DFT results

TaNb7 (I4/mmm) / r2SCAN / shear modulus 29.6 GPa / elastic modulus 84.2 GPa / Poisson's ratio 0.42 / density 9.57 g cm⁻³ / K 178 GPa / universal elastic anisotropy (AU) 1.7
LaMoO4 (Cmcm) / r²SCAN+U / average partial charge on lanthanum by Bader partitioning 2.23 e / average partial charge on molybdenum by Bader partitioning 2.57 e / average partial charge on oxygen by Bader partitioning -1.20 e
FeTe3O7Cl (P21/c) / r²SCAN+U+rVV10 / shear modulus 22.4 GPa / elastic modulus 56.4 GPa / Poisson's ratio 0.26 / density 4.87 g cm⁻³ / K 37.9 GPa / universal elastic anisotropy (AU) 0.49
CrUF6 (C2/m) / r²SCAN+U / total magnetic moment per atom 0.75 μ_B/atom
BaAu2O4 (I41/a) / r2SCAN / B0 104 GPa
C16H20N2O2 (P1) / r²SCAN+rVV10 / hole effective mass mh* at 2° to the [1−10] axis 8.6 m0 / hole effective mass mh* at 4° to the [110] axis 36 m0
NbCu2 (P6/mmm) / r2SCAN / formation enthalpy -0.02 eV/atom
Pd4Ag2Au3 (C2/m) / r2SCAN / reflectance (λ = 450 nm) 53 % / reflectance (λ = 550 nm) 58 % / reflectance (λ = 633 nm) 61 % / reflectance (λ = 650 nm) 61 %
AgIO4 (I4_1/a) / r²SCAN shifted to the HSE06 gap / ordinary refractive index at 589 nm 2.46 / index of refraction along c at a wavelength of 589 nm 2.38
HgSe (Pm-3n) / r²SCAN+rVV10 / solar absorptance of an opaque sample 74 % / luminous transmittance of a 10 nm thick film 63 % / average interband dielectric loss factor ε″ over the 800–2500 nm band 4.0
NdFeO3 (Pnma) / r²SCAN+U / bulk/shear modulus ratio 2.15 / longitudinal wave speed cL 6.58 km s⁻¹ / sound velocity vT (shear mode) 3.52 km s⁻¹ / mean acoustic wave velocity 3.93 km s⁻¹ / Debye temperature 512 K / glass limit of κ_lat 1.5 W/mK
Li2SiO3 (Cmc2_1) / r²SCAN shifted to the HSE06 gap / n∞ 1.58 / clamped-ion dielectric permittivity ε(∞) 2.49 / refractive index at 589 nm 1.59 / Δn (long-wavelength limit) 0.010 / birefringence at 589 nm 0.010 / Abbe coefficient 78; vs experiment: refractive index 1.584 (at 589 nm, least principal value)